First-principles data

compound, symmetry, system, method, E_form [eV per atom]
Fr2ZnCdAs2, P-6m2, 1 + 1 superlattice, HSE, -0.41